Calculated properties

3C-SiC (F-43m, no. 216), Gd dopant on a C site (GdC), charge +3, Gd relaxed off the site, no free-carrier scattering, 1e20 defects/cm³ | HSE06 (partly with r²SCAN force constants) + T-matrix and Boltzmann transport (remark: the same calculation in r2SCAN missed its lab check on dopants that give free carriers; from a small supercell, whose images affect the defect strongly) | mean phonon-defect scattering rate from the mass change alone (2 THz): 2.6 ns⁻¹ | mean phonon-defect scattering rate from the mass change alone (3 THz): 27 ns⁻¹ | mean phonon-defect scattering rate from the mass change alone (4 THz): 340 ns⁻¹ | mean phonon-defect scattering rate from the mass change alone (6 THz): 180 ns⁻¹ | mean phonon-defect scattering rate from the mass change alone (8 THz): 72 ns⁻¹ | mean phonon-defect scattering rate from the mass change alone (12 THz): 76 ns⁻¹